DFT results

compound	symmetry	functional	formation enthalpy [eV atom⁻¹]
orthorhombic Pt$_{3}$Se$_{8}$Ta$_{2}$	Pbam, #55	r2SCAN meta-GGA	-0.74
orthorhombic dicesium zinc tetraiodide (Cs$_{2}$ZnI$_{4}$)	Pnma, #62	r2SCAN+rVV10	-1.36